Simulation summary

formula  space group  functional  result
Ba4IrPd  C2/c, monoclinic  r2SCAN+rVV10  E_exf per unit area 33.5 meV/Å²; layer exfoliation energy (ΔE_exf) 159 meV/atom; Fermi-level DOS of the isolated layer 0.74 per eV per atom; Φ_monolayer 2.44 eV; single-layer thickness (outermost atoms, center to center) 6.73 angstrom
Sr4Rh  Cmce, orthorhombic  r2SCAN+rVV10  E_exf per unit area 45.5 meV/Å²; layer exfoliation energy (ΔE_exf) 270 meV/atom; Fermi-level DOS of the isolated layer 0.68 per eV per atom; Φ_monolayer 2.63 eV; single-layer thickness (outermost atoms, center to center) 4.69 angstrom
BiS2  C2/m, monoclinic  r2SCAN+rVV10  E_exf per unit area 28.4 meV/Å²; layer exfoliation energy (ΔE_exf) 150 meV/atom; exfoliation energy without layer relaxation 44.5 meV/Å²
VS2  P-3m1  r2SCAN+rVV10  E_exf per unit area 23.7 meV/Å²; layer exfoliation energy (ΔE_exf) 73 meV/atom; monolayer IP 5.73 eV; single-layer electron affinity 5.63 eV
MgMnCl6  C2  r2SCAN+U+rVV10  E_exf per unit area 12.1 meV/Å²; layer exfoliation energy (ΔE_exf) 48 meV/atom; monolayer IP 8.20 eV; single-layer electron affinity 6.64 eV
SiP2  Pbam, orthorhombic  r2SCAN+rVV10  E_exf per unit area 18.5 meV/Å²; layer exfoliation energy (ΔE_exf) 53 meV/atom; E_exf (lower-energy stacking) 19.4 meV/Å²; monolayer IP 5.92 eV; single-layer electron affinity 4.17 eV
Ca2TeI2  R-3m, rhombohedral  r2SCAN+rVV10  E_exf per unit area 11.2 meV/Å²; layer exfoliation energy (ΔE_exf) 39 meV/atom; monolayer IP 6.32 eV
Nb3SeI3Br4  P3m1  r2SCAN+rVV10  E_exf per unit area 16.6 meV/Å²; layer exfoliation energy (ΔE_exf) 71 meV/atom; ΔV_vac across the monolayer 0.39 eV